Computed values

## a-InGaZnO (In:Ga:Zn = 4:1:1), metal with a share of the trapped electrons at an O vacancy holding one H (charge -1; with two electrons trapped on metals)
r2SCAN ΔSCF results
remark: not checked against measurements; a learned potential made the glass; most sites may ionize in a larger cell; some sites aren't minima in HSE06; some sites include a lasting rearrangement of the glass; most sites are probably less stable than at charge +1
1σ of the Ga 2p CLS (N = 9 sites with Ga as that atom): 0.21 eV
1σ of the In 3d CLS (N = 33 sites with In as that atom): 0.25 eV

## pre-reaction complex of the gas-phase reaction WCl$_5$ + SiH$_3$OH → W(OSiH$_3$)Cl$_4$ + HCl, doublet; second reactant: a molecular model of a lone silanol, in its smallest model; surface modeled: silica
PW6B95-D3(BJ)//ωB97X-D3(BJ) results
remark: not checked against measurements; strong spin-orbit coupling is left out
298 K enthalpy referenced to the isolated reactants: -67.8 kJ mol⁻¹

## dissociation of adsorbed SiH$_2$Cl$_2$ into adsorbed SiHCl$_2$ and adsorbed H on the Si-terminated (011) surface of MnP-type RhSi (b < a < c setting) precovered with 8.8 Cl per nm², in-plane cell area 1.58 nm²
harmonic transition-state theory on r2SCAN+rVV10//rev-vdW-DF2 results
remark: the same calculation in rev-vdW-DF2 missed its lab check on clean surfaces' barriers
log10 k$_{fwd}$ (s⁻¹) at 200 °C: 2.0
log10 k$_{fwd}$ (s⁻¹) at 300 °C: 3.7
log10 k$_{fwd}$ (s⁻¹) at 400 °C: 4.8
decadic logarithm of the reactive sticking coefficient at 300 °C in the absence of blocking by the layer: -9.6

## splitting of adsorbed N$_2$ into 2 adsorbed nitrogen atoms on the iridium (111) surface carrying 7.8 NH species per square nanometer, in-plane cell area 1.03 nm²
harmonic transition-state theory on optB88-vdW//rev-vdW-DF2 results
remark: the same calculation in rev-vdW-DF2 missed its lab check on clean surfaces' barriers; the layer rearranges into a higher form than its reference, and a lower one may exist; the layer has a lower arrangement that the search missed
log10 k$_{fwd}$ (s⁻¹) at 200 °C: -25.9
log10 k$_{fwd}$ (s⁻¹) at 300 °C: -19.2
log10 k$_{fwd}$ (s⁻¹) at 400 °C: -14.6